Calculations on Al<sub>4</sub>Co<sub>4</sub>NbTaTi<sub>2</sub> (Cm, no. 8) (+1.5% biaxial strain parallel to (001)) with mBEEF yield a density of states within about 0.4 eV of the Fermi energy of 0.682 states/eV per atom. With rSCAN, we obtain for Al<sub>6</sub>AsN<sub>4</sub>P (P3m1, no. 156) (same cell size and shape as Ga<sub>6</sub>N<sub>4</sub>PAs) a density of states within about 0.4 eV of the Fermi energy of 0.060 states/eV per atom. With r2SCAN, we obtain for FeMgO<sub>2</sub> (P4/mmm, no. 123) a density of states within about 0.4 eV of the Fermi energy of 0.513 states/eV per atom, a spin polarization near the Fermi level of -99.98 % and a maximum site-projected spin moment of 3.660 Bohr magnetons. Calculations on PRhZr (Pnma, no. 62) with LDA yield a density of states within about 0.4 eV of the Fermi energy of 0.275 states/eV per atom. With r2SCAN, we obtain for Sr4WSnO8 (P4/mmm) (+3% uniaxial strain along [100]) a density of states within about 0.4 eV of the Fermi energy of 0.214 states/eV per atom, an elastic strain energy of 8.833 meV per atom and a longitudinal stress in uniaxial tension (+) or compression (−) of 6.218 GPa. With OFR2, we obtain for AsP<sub>2</sub>Sb<sub>3</sub>Sc<sub>6</sub> (C2/m, no. 12) a density of states within about 0.4 eV of the Fermi energy of 0.217 states/eV per atom. Calculations on BIn<sub>5</sub>N<sub>5</sub>Sb (Cm, no. 8) with r2SCAN yield a density of states within about 0.4 eV of the Fermi energy of 0.147 states/eV per atom. Calculations on Co<sub>3</sub>FeMnNi<sub>3</sub> (Cccm, no. 66) (+2% biaxial strain parallel to (001)) with HSE06 yield a density of states within about 0.4 eV of the Fermi energy of 0.255 states/eV per atom, a spin polarization near the Fermi level of -15.41 % and a maximum site-projected spin moment of 3.859 Bohr magnetons.